| compound | system | functional | remark | initial-state O 1s binding energy relative to the average for oxygen in the defect-free film [eV] | initial-state O 1s core-level binding energy shift relative to the same atom in the defect-free structure [eV] |
|---|---|---|---|---|---|
| amorphous InGaZnO<sub>4</sub> with a low mass density of 5.24 g cm⁻³ | O atom (bonded to 1 In, 1 Ga and 1 Zn; 2.82 Å from the defect) at an O vacancy holding one H (charge -1; as H on metal; the missing O was bonded to 2 Ga and 1 Zn; nearest metals Zn at 1.5 Å, Ga at 1.7 Å, Ga at 2.1 Å, In at 3.3 Å and In at 3.8 Å) | DFT-r2SCAN | not checked against measurements; a learned potential made the glass; metals trap two of the electrons, and in HSE06 such forms are almost never as stable as charge +1; without the cell's charged background, about 0.2 eV higher per unit of positive charge; with the core hole its sign may differ | 0.07 | -0.18 |